Simulation summary

| Formula | Symmetry | System | Theory | Result |
|---|---|---|---|---|
| Si2 W1 | I4/mmm | Ge randomly substituted for Si, 3.2 per 100 lattice sites, or 5% of the Si sites | r²SCAN on PBEsol geometries | rough proportion of the projected density of states (PDOS) at the Fermi energy due to tungsten 82 %; rough proportion of the projected density of states (PDOS) at the Fermi energy due to silicon 16 %; rough proportion of the projected density of states (PDOS) at the Fermi energy due to germanium 1 % |
| Mo1 Si2 | I4/mmm | Ge randomly substituted for Si, 12.2 per 100 lattice sites, or 18% of the Si sites | r²SCAN on PBEsol geometries | rough proportion of the projected density of states (PDOS) at the Fermi energy due to molybdenum 83 %; rough proportion of the projected density of states (PDOS) at the Fermi energy due to silicon 12 %; rough proportion of the projected density of states (PDOS) at the Fermi energy due to germanium 5 % |